compound & system & theory & remark & lower-bound Δlog₁₀(uptake rate) at 600 °C (bare SiGe minus SiO2) & upper bound on log₁₀[r_uptake(bare SiGe)/r_uptake(SiO2)] at T = 600 °C \\
\hline
bare Si0.5Ge0.5(100), with buckled dimers (p(2×2)) versus amorphous SiO2 with 4.1 OH per nm² & initial uptake of SiH4 with no inhibitor, 10 Pa precursor partial pressure & transition-state theory on r2SCAN+rVV10 (no better than guessing on published processes) & this method missed its lab check on sticking probabilities; first steps on ideal surfaces, not a film's selectivity; one patch of a glass that a learned potential made; the limits are for a further step that takes 1 s or no time; the slab has a lower form; this approach missed its lab check on selectivity & 5.3 & 7.0 \\